PBE0-D3(BJ)//ωB97X-D3(BJ) gives Cl⁻ production by DEA to gas-phase SiHClBrI with SiHBrI as the neutral fragment (remark: not checked against measurements) a thermochemical threshold energy at 0 K of 0.91 eV.
scalar-relativistic LDA gives the H–Ti pair (neutral atoms, isolated) (lowest-energy state found, with respect to the isolated atoms) (remark: not checked against measurements) an interaction energy (0.05 Å apart) of 4495.7 eV, an interaction energy (0.07 Å apart) of 2868.0 eV, an interaction energy (0.1 Å apart) of 1710.9 eV, an interaction energy (0.125 Å apart) of 1212.4 eV, an interaction energy (0.15 Å apart) of 905.5 eV and an interaction energy (0.2 Å apart) of 558.9 eV.
CCSD(T)//ωB97X-D3(BJ) predicts that the gas-phase dissociative electron attachment e⁻ + Ni(NH2)2 → Ni(NH2)⁻ + NH2 (remark: not checked against measurements; a ground state's spin is unsure; an electronic state is unsure) has a thermochemical threshold energy at 0 K of 2.68 eV.
r2SCAN+rVV10 predicts that polar orthorhombic (Pca21) HfO2 with Ni on 6.25% of the cation sites and compensating vacancies on 3.12% of the O sites (at zero stress, single quasirandom Hf30Ni2O62 supercell without domain walls, tensor axes: 1 long axis, 3 along P (P = 0 in fluorite)) (remark: not checked against measurements) has a piezoelectric constant d33 of -1.1 pm/V, a piezoelectric constant d31 of -1.4 pm/V, a piezoelectric constant d32 of -1.9 pm/V, a piezoelectric constant d15 of -0.9 pm/V, a piezoelectric constant d24 of 7.4 pm/V and a piezoelectric constant d33,f of a clamped film (along c) of -2.19 pm/V.
r2SCAN with HSE06 band edges gives interstitial C in Pb2ZrTiO6 (space group R3m) (in the growth that favours it most, with chemical potentials relative to the elements of -0.09 eV for C) (remark: a lower state may be missing; not checked against measurements) a formation energy with Fermi level at valence band top (charge +4) of -5.67 eV, a formation energy with Fermi level at valence band top (charge +2) of -0.47 eV, a formation energy with Fermi level at valence band top (charge +1) of 2.48 eV, a formation energy with Fermi level at valence band top (charge 0) of 4.72 eV, a formation energy with Fermi level at valence band top (charge -1) of 7.00 eV and a formation energy with Fermi level at valence band top (charge -2) of 9.53 eV.
LAK with a full core hole on r2SCAN geometries gives an O atom (neighbours Ga at 1.90 Å (which has 5 O), Ga at 1.94 Å (4 O), Zn at 2.18 Å (4 O), In at 2.25 Å (5 O); 1.91 Å from the defect) at an O vacancy (charge +2; the missing O was bonded to 3 Ga; nearest metals Ga at 1.9 Å, Ga at 1.9 Å, Ga at 2.4 Å, Zn at 2.7 Å and Zn at 3.1 Å) in amorphous InGaZnO_x (In/Ga/Zn molar ratio 1/3/2) (smeared by 1 eV, energy axis anchored to the peak position measured for ZnO) (remark: not checked against measurements; a learned potential made the glass) a peak cross-section of the O K-edge absorption (1st of 3 peaks) of 1.31 Mb, a peak cross-section of the O K-edge absorption (2nd of 3 peaks) of 0.75 Mb and a peak cross-section of the O K-edge absorption (3rd of 3 peaks) of 0.56 Mb.
r²SCAN gives wurtzite GaN with Zn on 12.5% of the cation sites and Zr on 12.5% of the cation sites (stress-free, one quasi-random Ga36Zn6Zr6N48 cell) (remark: the same calculation in HSE06 missed its lab check) a computed band gap (counting any defect levels) of 1.72 eV.
r2SCAN+rVV10//rev-vdW-DF2 predicts that the reaction SiH4* → SiH3* + H* on Si-terminated C54-TiSi2(111) precovered with 8.8 Si per nm² (1.36 nm² cell) (remark: not checked against measurements) has a reaction energy (each species adsorbed separately) of -0.74 eV.